First-principles data

## bare m-HfO2(-111) surface, surface O atom (bonded to 2 Hf, and to Hf of the adsorbate; 0.1 Å above the adsorbate-free surface's top heavy atom) beside intact adsorbed HfI4, θ = 0.76 nm⁻²
HSE06 ΔSCF on r2SCAN+rVV10 geometries results
remark: its lab check passed, but had no case like this
EB(O 1s) (adsorbate-free surface E_vac = 0, calibrated to one experimental line): 535.56 eV
O 1s chemical shift referenced to the substrate's own O 1s line: 0.08 eV

## chromium at the coincidence-lattice interface of molybdenum (110) with the titanium-terminated (111) face of TiN, substituting at the most open Mo lattice site, areal density one solute per 0.98 nm², 14:13 cell matching, rotation angle 0.8°, TiN in-plane strains of 0.2% and -2.7%
DFT-r2SCAN results
remark: not checked against measurements; an idealized interface, with no sites tried inside the TiN
energy change on moving the solute from a substitutional site in bulk Mo to the segregation site: 0.01 eV